SiH4 adsorbed on Ir(211) precovered with 1.6 hfac per nm², 1.82 nm² cell, hfac: hexafluoroacetylacetonate
functional: rev-vdW-DF2
remark: it may split as it lands
total net Bader charge summed over the adsorbate atoms: 0.03 e
Δφ on adsorption: 0.04 eV
highest adsorbate normal-mode frequency (harmonic approximation): 2192 cm-1

Zn(C2H5)2(ads) on N(CH3)2-precovered Mo(110) with a N(CH3)2 areal density of 3.6 × 10^14 cm⁻², 1.12 nm² cell
functional: rev-vdW-DF2
remark: the layer rearranges into a higher form than its reference, and a lower one may exist; an adsorbed state may be short-lived
total net Bader charge summed over the adsorbate atoms: -0.48 e
Δφ on adsorption: 0.30 eV
highest adsorbate normal-mode frequency (harmonic approximation): 3004 cm-1